- amorphous SiOCN containing 11 atomic percent hydrogen (modeled as Si40O40N18C10H14), reaction Si-O + HCl → Si-Cl + H-O of one molecule with one Si-O bond, at one 1.62 Å bond picked for a low transition state, with the attacked Si bonded to 3 O and 1 N, and the leaving O to 2 Si at an angle of 111° to the bond: PBE0-D3(BJ) on r²SCAN+rVV10 geometries (remark: barely checked against measurements; the glass is a bond-switching model; probably about 0.2 eV too low, to judge by coupled cluster on molecules; the attacked bond doesn't fully break) transition state energy E_TS (referenced to the free gas and pristine glass) 0.46 eV, E_a (from the molecule's lowest state next to the bond) 0.91 eV